Simulation summary

[r2SCAN with HSE06 band edges] anosovite-type Ta3N5, Si at the Ta position (Si_Ta), on the 8f site with 6 N neighbours at a mean 2.09 Å (remark: a further charge may be stable; this method missed its lab check): highest stable defect charge state = 3 e, lowest stable net charge = -1 e
[DD-RSH-CAM] rhombohedral Sb2Te3 (No. 166), Si at the Sb position (Si_Sb) (remark: this method missed its lab check): highest stable defect charge state = 0.00 e, lowest stable net charge = -1 e
[DD-RSH-CAM] cubic AlAs, Si at the Al position (Si_Al) (remark: a further charge may be stable; this method missed its lab check): highest stable defect charge state = 1 e, lowest stable net charge = 0.00 e
[r2SCAN with HSE06 band edges] C (Fd-3m), interstitial Pd (remark: a lower state may be missing; a further charge may be stable): highest stable defect charge state = 2 e, lowest stable net charge = -2 e
[DD-RSH-CAM] GeSi3 (P-4m2), Na on Ge's site, an ordered alloy (remark: a further charge may be stable; this method missed its lab check): highest stable defect charge state = 1 e
[DD-RSH-CAM] B1 MgO, Sb at the Mg position (Sb_Mg) (remark: a further charge may be stable): highest stable defect charge state = 3 e, lowest stable net charge = -1 e
[HSE06] trigonal Te, substitutional Br atom (Br_Te) (remark: this method missed its lab check): highest stable defect charge state = 1 e, lowest stable net charge = -1 e
[HSE06] AlSb (No. 216), Cl at the Sb position (Cl_Sb): highest stable defect charge state = 2 e
[HSE06] Si2ON2 (Cmc21), interstitial Au (remark: a lower state may be missing; the carriers may be the host's own; a further charge may be stable; this method missed its lab check): highest stable defect charge state = 1 e, lowest stable net charge = -1 e
[DD-RSH-CAM] rutile TiO2, Ge at the Ti position (Ge_Ti): highest stable defect charge state = 2 e, lowest stable net charge = 0.00 e
[r2SCAN with HSE06 band edges] CuAu-ordered Ga0.5Al0.5As, P interstitial (P_i), an ordered alloy (remark: a lower state may be missing): highest stable defect charge state = 1 e, lowest stable net charge = -1 e
[HSE06] In3AlAs4 (P-43m), Mo on Al's site, an ordered alloy: highest stable defect charge state = 1 e, lowest stable net charge = 0.00 e
[HSE06] alpha-SnO, Gd at the Sn position (Gd_Sn) (remark: a further charge may be stable; this method missed its lab check): highest stable defect charge state = 1 e, lowest stable net charge = 0.00 e
[HSE06] YAG (Y3Al5O12), As at the O position (As_O) (remark: a further charge may be stable; not checked against measurements): highest stable defect charge state = 5 e, lowest stable net charge = -1 e
[HSE06] monoclinic HfO2, N at the O position (N_O), on the 4e site with 3 Hf + 1 O neighbours at a mean 2.19 Å (remark: a further charge may be stable; a charge may not be stable; the carriers may be the host's own; not checked against measurements): highest stable defect charge state = 5 e
[DD-RSH-CAM] WO3 (No. 14), Mg interstitial (Mg_i) (remark: a lower state may be missing; a further charge may be stable; this method missed its lab check): highest stable defect charge state = 2 e, lowest stable net charge = 0.00 e